{"compound": "bixbyite In2O3", "space_group": "Ia-3", "system": "Cu at the In position (CuIn), charge +1, spin 3/2, on the In site with 6 O at a mean 2.18 Å, about C1 symmetry, nucleus: In with 5 O at 2.09 to 2.18 Å, 3.49 Å from the atom with the most spin", "method": "PBEsol on HSE06 geometries", "remark": "the ground state is unsure; not a gapped ground state in this method; the isotropic part lacks core polarization", "isotropic part of the ¹¹⁵In hyperfine interaction [MHz]": -53.0, "anisotropic ¹¹⁵In hyperfine interaction constant b (A∥ = a + 2b) [MHz]": 0.72}
{"compound": "TiI4 → TiI3 + I (gas phase)", "method": "B2GP-PLYP-D3(BJ)//ωB97X-D3(BJ)", "remark": "not checked against measurements", "BDE(0 K) [eV]": 3.07}
{"compound": "amorphous In-Ga-Zn oxide (In:Ga:Zn = 4:2:3)", "system": "O atom (bonded to 1 In and 2 Zn at 1.86 to 2.02 Å), defect-free, quenched sample 4", "method": "LAK on r2SCAN geometries", "remark": "such values missed their lab check; a learned potential made the glass", "NQCC C_Q for ¹⁷O [MHz]": 4.70}
{"compound": "gaseous SH(NEt2)", "system": "name: (diethylamido)hydridosulfur", "method": "ωB97M-V//ωB97X-D3(BJ)", "remark": "not checked against measurements", "vertical IP [eV]": 8.89, "adiabatic ionisation energy [eV]": 7.55, "electron affinity (adiabatic, anion in loosely held pieces) [eV]": 0.19}
{"compound": "ScAl3", "space_group": "Pm-3m", "system": "γ-line for a rigid shift of 1/6[11-2] on the (111) plane, cut at d = 2.29 Å, normal strain ε_⊥ = −3% (tension positive), with the work term of the constant normal stress included", "method": "PBEsol on r2SCAN geometries", "remark": "not checked against measurements", "unstable stacking energy, atoms relaxed only perpendicular to the fault plane [mJ/m²]": 704, "generalised stacking fault energy at complete slip, with relaxation restricted to the normal direction [mJ/m²]": 660}
{"compound": "amorphous indium gallium zinc oxide (In:Ga:Zn = 2:2:1 in atomic ratio) with interstitial hydrogen", "system": "site-averaged (4 sites) with 1 In + 1 Ga in the surrounding shell", "method": "HSE06", "remark": "a learned potential made the glass; not checked against measurements; in r2SCAN it would probably ionise first at some sites", "smallest activation energy for an elementary H jump between metal cations, charge state -1 [eV]": 0.52}
{"compound": "polar orthorhombic (Pca21) HfO2 with La on 6.25% of the cation sites and F on 3.12% of the anion sites", "system": "stress-free, one quasi-random Hf30La2O62F2 cell, uniform polarization reversal with the polar and spacer layers swapping roles", "method": "LDA", "remark": "not checked against measurements", "energy of the switched state relative to the initial state, with the dopant sites unchanged [meV per formula unit]": 33.6, "spontaneous polarisation along c, taken as half the switched charge [μC/cm²]": 51.8}
{"compound": "GaAs", "system": "As vacancy defect (VAs), minimum-energy configuration at every charge state", "method": "HSE06", "remark": "a charge isn't stable at this strain", "charge transition level ε(+3/+1) relative to the VBM at -2% biaxial strain in the (001) plane, most favorable defect orientation [eV]": -0.185, "defect level E(+3/+1) − E_v in the most stable orientation, uniaxially stressed along [110] to -1% strain [eV]": -0.021}
{"compound": "WSi2", "space_group": "I4/mmm", "system": "C11b crystal, stretched equibiaxially in the (001) plane, thickness unconstrained", "method": "PBEsol", "average in-plane true stress at 12% biaxial strain [GPa]": 36.7}
{"compound": "monoclinic HfO2", "space_group": "P21/c", "system": "N at the O position adjacent to H at an interstitial site (N_O–H_i), net charge +2, at the O lattice position having 3 Hf atoms 2.04 to 2.14 Å away", "method": "r2SCAN", "remark": "such values missed their lab check, which had only other elements; the frozen core may make Hf's shifts 10 to 20% too large", "initial-state Hf 4f BE shift vs. the perfect crystal (avg. of 2 atoms, 2.4 Å from defect center) [eV]": 0.41, "initial-state Hf 4f BE shift vs. pristine bulk (one atom, 2.7 Å from defect center) [eV]": 0.59, "initial-state Hf 4f BE shift vs. pristine bulk (one atom, 3.2 Å from defect center) [eV]": 0.48, "initial-state Hf 4f BE shift vs. pristine bulk (one atom, 3.3 Å from defect center) [eV]": 0.32, "initial-state Hf 4f BE shift vs. pristine bulk (one atom, 3.6 Å from defect center) [eV]": 0.56}
{"compound": "the gas-phase reaction SiCl4 → SiCl3 + Cl", "method": "r2SCAN-D4//PBE0-D3(BJ)", "ΔH_diss(298 K) of the bond [kJ/mol]": 441.7}
{"compound": "gaseous Se(SiH3)2⁺", "system": "doublet, cation of: bis(silyl)selenium", "method": "ωB97X-D3(BJ)", "Se–Si interatomic distance (central atom to ligand) [angstrom]": 2.359, "Si-Se-Si bond angle [°]": 94}
{"compound": "short-circuited Pt/PbTiO3/Pt heterostructure (tetragonal P4mm film, all layers (001)-oriented)", "system": "17 cation planes thick, ending in TiO2, fcc Pt strained to fit the film, abrupt single-domain model, with Sn in place of all the outermost cations at its top interface, polarized toward the top interface, planes counted from the interface that the polarization points away from", "method": "r2SCAN+rVV10", "remark": "not checked against measurements", "layer-resolved density of states at E_F for cation layer 1 [per eV per cation]": 0.036, "layer-resolved density of states at E_F for cation layer 2 [per eV per cation]": 0.0029, "layer-resolved density of states at E_F for cation layer 3 [per eV per cation]": 0.00061, "layer-resolved density of states at E_F for cation layer 4 [per eV per cation]": 7.4e-05, "layer-resolved density of states at E_F for cation layer 5 [per eV per cation]": 1.9e-05, "layer-resolved density of states at E_F for cation layer 6 [per eV per cation]": 1.1e-05}
{"compound": "surface step MoO2(C2H5)Br* + H* → MoO2Br* + C2H6* on the (110) face of molybdenum", "method": "RPBE//rev-vdW-DF2", "remark": "this method puts whole depositions too far uphill", "surface reaction energy ΔE, each adsorbate in its own cell [eV]": 0.07}
{"compound": "Al3YN4", "space_group": "Cm", "system": "Ru at the Al position (RuAl), ordered alloy, substitution at a 2a site surrounded by 4 nitrogen atoms on average 1.95 Å away, grown to best favour this substitution, with ruthenium and aluminum chemical potentials of 0 and -2.23 eV referenced to the pure elements", "method": "r2SCAN with HSE06 band edges", "remark": "the host itself is unstable; the chemical potentials are unsure; not checked against measurements", "formation energy (E_F = E_g/2) [eV]": 2.88}
{"compound": "amorphous Ga-Zn oxide (Ga:Zn = 2:1)", "system": "Zn atom (neighbours O at 1.91, 1.94, 1.97 and 2.02 Å; nearest metal Ga at 2.97 Å; 4.32 Å from the defect) at an O vacancy (charge +1; the missing O was bonded to 2 Ga and 1 Zn; nearest metals Ga at 1.8 Å, Zn at 2.4 Å, Ga at 3.0 Å, Ga at 3.1 Å and Ga at 3.2 Å)", "method": "r2SCAN", "remark": "a learned potential made the glass; this form is never the stable one in HSE06", "N_s↑ − N_s↓ in the atom's PAW sphere [electrons]": 0.002, "α minus β p-electron population in the atom's PAW sphere [electrons]": 0.002, "spin-up minus spin-down d occupation in the atom's PAW sphere [electrons]": 0.002}
{"compound": "a-SiCN:H with 39 at.% H (modeled as Si36N22C28H54)", "system": "reaction Si-CH3 + H2 → Si-H + CH4 of one molecule with one Si-CH3 bond, at a representative 1.88 Å Si–C bond, with the attacked Si coordinated by 4 C, and the leaving C by 3 H and 1 Si at 107°, 113° and 115° to that bond", "method": "PBE0-D3(BJ) on r2SCAN+rVV10 geometries", "remark": "barely checked against measurements; the glass is a bond-switching model; other bonds change too; probably about 0.2 eV too low, to judge by coupled cluster on molecules", "transition-state energy relative to the gas-phase molecule and pristine glass [eV]": 2.92, "activation energy E_a from the lowest-energy pre-reaction state at the bond [eV]": 3.06}
{"compound": "gaseous SiMeCl3", "system": "name: trichloro(methyl)silane", "method": "PBE0-D3(BJ)//ωB97X-D3(BJ)", "remark": "this method's mean absolute error is over its lab check's limit", "adiabatic electron affinity EA_ad [eV]": 0.35}
{"compound": "2H-MoSe2:Re (P63/mmc, 12.5% Mo-site substitution, [Re] = 2.0×10²¹ cm⁻³)", "system": "bulk layered host at its undoped r2SCAN+rVV10 lattice constants, regularly spaced neutral dopants, without spin-orbit effects", "method": "LAK on r2SCAN+rVV10 geometries", "remark": "not checked against measurements", "ΔE_VBM (doped minus undoped, host cores aligned) [eV]": -0.095, "fraction of spectral weight preserved at the valence band edge [%]": 95, "atom-projected weight of Re at the valence band edge E_V [%]": 5.7, "minority-spin VBM minus majority-spin VBM [eV]": 0.133, "energy shift of the bottom of the conduction band on doping, with the cores of the host atoms lined up [eV]": -0.101, "Bloch spectral weight of the CB edge [%]": 88}
{"compound": "reaction Al(iPr-amd)I* → Al(iPr-amd)* + I* on Al/Co-terminated CoAl(110)", "system": "iPr-amd: N,N'-diisopropylacetamidinate", "method": "harmonic transition-state theory on optB88-vdW//rev-vdW-DF2", "remark": "the same calculation in rev-vdW-DF2 missed its lab check on barriers; a bond is so stretched that an adsorbate may be little more than its pieces", "log₁₀ of the forward rate constant k_f (s⁻¹) at 200 °C": 8.9, "log₁₀ of the forward rate constant k_f (s⁻¹) at 300 °C": 9.5, "log₁₀ of the forward rate constant k_f (s⁻¹) at 400 °C": 10.0}
{"compound": "isolated neutral As–Tl atom pair", "system": "different orbitals for different spins, lowest state found", "method": "scalar-relativistic r2SCAN", "⟨S²⟩ at 1.4 Å": 0.00, "⟨S²⟩ at 1.5 Å": 0.00, "⟨S²⟩ at 1.6 Å": 0.00, "⟨S²⟩ at 1.8 Å": 0.00, "⟨S²⟩ at 2 Å": 0.00, "⟨S²⟩ at 2.2 Å": 2.01}
{"compound": "Al2NiY", "space_group": "Cmcm", "system": "structure optimized with r2SCAN, axes chosen so that b > c > a", "method": "PBEsol", "Sharvin conductance per unit area through the (111) plane [×10¹⁵ S/m²]": 0.488}
{"compound": "beta-Si3N4", "system": "Nb at the Si position (NbSi), μ_tot(q = 0) = 1 μB, μ_tot(q = -1) = 2 μB", "method": "HSE06", "remark": "such energies were too low in their lab check", "classical (Franck-Condon) emission energy for radiative electron capture at charge 0 [eV]": 1.04, "vertical optical ionization energy, electron to the conduction band, initial charge state -1 [eV]": 2.68, "vertical emission energy for radiative hole capture at charge state -1 [eV]": 3.08, "E_abs for hole photoemission to the valence band from q = 0 (vertical) [eV]": 4.73}
{"compound": "Nb,N-codoped t-ZrO2 (P42/nmc) with 3.12% Nb on the cation sublattice and 1.56% N on the anion sublattice", "system": "relaxed lattice parameters and positions (zero stress), one Zr31NbO63N SQS, no configurational averaging", "method": "r2SCAN", "remark": "the same calculation in r2SCAN+rVV10 missed its lab check", "ΔE vs. Pca2_1 [meV per formula unit]": 27.7}
{"compound": "amorphous InGaZnO4 of low density (5.53 g/cm³)", "system": "O atom (of a hydroxyl; neighbours Zn at 1.98 Å (which has 4 O), In at 2.15 Å (5 O), In at 2.49 Å (6 O); H at 1.020 Å; 1.02 Å from the defect) at interstitial H (charge +1; as a hydroxyl; nearest metals Zn at 2.3 Å, Ga at 2.5 Å, In at 2.6 Å, Zn at 2.8 Å and In at 2.9 Å)", "method": "r2SCAN", "remark": "such values missed their lab check; a learned potential made the glass", "NQCC C_Q for ¹⁷O [MHz]": -3.21, "quadrupole asymmetry parameter η": 0.83}
{"compound": "TiN", "space_group": "Fm-3m", "system": "isotropic in-plane tensile strain, (111) orientation, out-of-plane lattice spacing optimized", "method": "PBEsol", "remark": "not checked against measurements; in r2SCAN an instability sets in before the peak", "theoretical biaxial strength at the first true-stress peak [GPa]": 55.2, "biaxial engineering strain at peak stress [%]": 17.3}
{"compound": "β-ZrF4 (100) surface", "system": "reaction Zr* + 4 F* + 4 HI(g) → Zr vacancy + ZrI4(g) + 4 HF(g) at a top Zr atom (originally bonded to 6 F), 1.54 nm² surface cell", "method": "RPBE//r2SCAN+rVV10", "remark": "r2SCAN+rVV10 missed its lab check on which materials etch", "overall reaction energy per removed atom [eV]": 2.05}
{"compound": "substitutional Si_(1−x)Tl_x (Fd-3m, x = 3.12%, [Tl] = 1.5×10²¹ cm⁻³)", "system": "neutral dopants in a periodic supercell, undoped r2SCAN lattice parameters, without SOC", "method": "LAK on r2SCAN geometries", "remark": "not checked against measurements", "ΔE_VBM (doped minus undoped, host cores aligned) [eV]": 0.407, "fraction of spectral weight preserved at the valence band edge [%]": 74, "atom-projected weight of Tl at the valence band edge E_V [%]": 14, "energy shift of the bottom of the conduction band on doping, with the cores of the host atoms lined up [eV]": 0.102, "Bloch spectral weight of the CB edge [%]": 95, "Tl character of the CBM [%]": 3.9}
{"compound": "HNEt2 adsorbed on bare Cu(111)", "system": "coverage 1.14 per nm², intact", "method": "r2SCAN+rVV10", "remark": "this method missed its lab check", "adsorption energy (negative if bound) [eV]": -1.09}
{"compound": "4H-SiC", "system": "O at an interstitial site (O_i), N↑ − N↓ equivalent to 1 μB at q = +1 and 0 μB at q = 0, higher-lying local minimum at q = 0", "method": "HSE06", "(+/0) thermodynamic transition level above the valence band edge [eV]": 0.57, "(+/0) thermodynamic transition level below the conduction band edge [eV]": 2.57}
{"compound": "formation of Si(OH)2(OSiH3)(OS(O)2(OH)) and SiH3(OH) from H2SO4 and Si(OH)2(OSiH3)2 in water", "system": "in pure water, 1 M undissociated molecules, continuum solvation only", "method": "DLPNO-CCSD(T)/CBS//B3LYP-D4 plus ωB97M-V/SMD solvation", "remark": "checked against only a few measurements", "change in Gibbs energy on reaction at 25 °C [kJ/mol]": 21.8}
{"compound": "HfO2:Ca (Pca2₁, 3.12% cation-site substitution, 1.56% of O sites vacant for charge balance)", "system": "(111)-oriented film at -3% epitaxial strain, biaxial, one Hf31CaO63 special quasirandom structure, uniform switching through the t-phase", "method": "PBEsol", "remark": "the same calculation in r2SCAN+rVV10 missed its lab check; the tetragonal structure is no minimum here, so the path may pass by others; real films switch at far lower fields", "intrinsic coercive field from the maximum slope of the switching path, forward [MV/cm]": 17.3, "intrinsic coercive field from the maximum slope of the switching path, backward [MV/cm]": 16.9}